Simulation summary

p(2×2)-O/Ir(111) (0.25 ML, fcc hollow), surface Ir atom (bonded to 9 Ir, and to C of the adsorbate; 1.2 Å below the adsorbate-free surface's top heavy atom; one of 2 alike) beside intact adsorbed C2H2, coverage 0.98 per nm² | r²SCAN on r²SCAN+rVV10 geometries (remark: a bond of the surface opens) | ground-state Bader charge of Ir 0.06 e | Bader charge on Ir in the core-hole state, including the charge of the hole -0.11 e | difference between the highest and lowest initial-state Ir 4f7/2 shifts of like atoms 0.23 eV
N1 Ta1 [P-6m2, No. 187], one added atom of iridium, having taken the site of one N, which it pushed off | r²SCAN | partial charge on iridium from Bader analysis -1.02 e | atomic magnetic moment of iridium 0 μB | trace of the relaxation volume tensor 27.4 Å3 | shortest Ir-N interatomic distance 2.00 angstrom | shortest Ir-Ta interatomic distance 2.37 angstrom
IrAl3 [P63/mmc], Na3As-type structure | r²SCAN | QTAIM atomic charge of Ir surrounded by 11 Al -5.71 e | Bader net atomic charge on Al with 4 Ir and 7 Al nearest neighbours 1.87 e | Bader net atomic charge on Al with 3 Ir and 6 Al nearest neighbours 1.96 e
Mo1 Si2 [I4/mmm, No. 139], substitutional Ir impurity at the Si site (IrSi) | r²SCAN | partial charge on iridium from Bader analysis -1.24 e | atomic magnetic moment of iridium 0 μB | trace of the relaxation volume tensor 5.7 Å3 | shortest Ir-Si interatomic distance 2.48 angstrom | shortest Ir-Mo interatomic distance 2.58 angstrom